First-principles data

With r²SCAN, we obtain for rhombohedral intermetallic Sr$_6$Mg$_7$ in R$\bar{3}$m an interband part of Im ε(ω) at a photon energy of 3 eV of 3.6 and an interband part of Im ε(ω) at a photon energy of 5 eV of 2.0.
Calculations on YSc5Ru4 in P4/mmm with r²SCAN yield an interband part of Im ε(ω) at a photon energy of 0.5 eV of 83, an interband part of Im ε(ω) at a photon energy of 0.75 eV of 44, an interband part of Im ε(ω) at a photon energy of 1 eV of 27, an interband part of Im ε(ω) at a photon energy of 1.25 eV of 16, an interband part of Im ε(ω) at a photon energy of 1.5 eV of 12 and an interband part of Im ε(ω) at a photon energy of 2 eV of 11.
With r²SCAN, we obtain for orthorhombic intermetallic Sr$_2$PdSn$_6$ in Amm2 an interband part of Im ε(ω) at a photon energy of 0.5 eV of 39, an interband part of Im ε(ω) at a photon energy of 0.75 eV of 30, an interband part of Im ε(ω) at a photon energy of 1 eV of 32, an interband part of Im ε(ω) at a photon energy of 1.25 eV of 23, an interband part of Im ε(ω) at a photon energy of 1.5 eV of 16 and an interband part of Im ε(ω) at a photon energy of 2 eV of 15.
With r²SCAN, we obtain for Mg6Ag2Zn in Immm an interband part of Im ε(ω) at a photon energy of 3 eV of 4.2 and an interband part of Im ε(ω) at a photon energy of 5 eV of 1.0.
Calculations on rhombohedral intermetallic Ca$_3$Pd$_2$Pt$_7$ in R$\bar{3}$m with r²SCAN yield an interband part of Im ε(ω) at a photon energy of 0.5 eV of 70, an interband part of Im ε(ω) at a photon energy of 0.75 eV of 49, an interband part of Im ε(ω) at a photon energy of 1 eV of 55, an interband part of Im ε(ω) at a photon energy of 1.25 eV of 36, an interband part of Im ε(ω) at a photon energy of 1.5 eV of 36 and an interband part of Im ε(ω) at a photon energy of 2 eV of 22.
Calculations on tetragonal intermetallic MgZrAg$_2$ in P4/mmm with r²SCAN yield an interband part of Im ε(ω) at a photon energy of 3 eV of 9.3 and an interband part of Im ε(ω) at a photon energy of 5 eV of 5.6.
With r²SCAN, we obtain for tetragonal intermetallic NiPd$_2$Zn in I4/mmm an interband part of Im ε(ω) at a photon energy of 0.5 eV of 32, an interband part of Im ε(ω) at a photon energy of 0.75 eV of 32, an interband part of Im ε(ω) at a photon energy of 1 eV of 25, an interband part of Im ε(ω) at a photon energy of 1.25 eV of 25, an interband part of Im ε(ω) at a photon energy of 1.5 eV of 28 and an interband part of Im ε(ω) at a photon energy of 2 eV of 28.
Calculations on tetragonal calcium gold germanide Ca$_2$Au$_7$Ge in P$\bar{4}$m2 with r²SCAN yield an interband part of Im ε(ω) at a photon energy of 3 eV of 8.6 and an interband part of Im ε(ω) at a photon energy of 5 eV of 5.7.
With r²SCAN, we obtain for orthorhombic intermetallic Mg$_5$HfRh$_6$ in Cmmm an interband part of Im ε(ω) at a photon energy of 0.5 eV of 61, an interband part of Im ε(ω) at a photon energy of 0.75 eV of 38, an interband part of Im ε(ω) at a photon energy of 1 eV of 21, an interband part of Im ε(ω) at a photon energy of 1.25 eV of 13, an interband part of Im ε(ω) at a photon energy of 1.5 eV of 14 and an interband part of Im ε(ω) at a photon energy of 2 eV of 16.
With r²SCAN, we obtain for Mg2Pd4InSb in R-3m an interband part of Im ε(ω) at a photon energy of 3 eV of 11 and an interband part of Im ε(ω) at a photon energy of 5 eV of 5.9.
Calculations on hexagonal scandium palladium arsenide ScPdAs in P$\bar{6}$2m with r²SCAN yield an interband part of Im ε(ω) at a photon energy of 3 eV of 13 and an interband part of Im ε(ω) at a photon energy of 5 eV of 7.6.
Calculations on cubic intermetallic Nb$_6$CuGa in Pm$\bar{3}$ with r²SCAN yield an interband part of Im ε(ω) at a photon energy of 3 eV of 20 and an interband part of Im ε(ω) at a photon energy of 5 eV of 11.